Calculated properties

DFT (PBEsol) predicts that trigonal PdCs2TeO6 in #164 (remark: without LO-TO splitting) has a highest zone-center phonon frequency of 675 cm-1.